According to DFT-PBEsol, Mn₂VGa₃ in P4/mmm has a volume of 13.1 Å³/atom.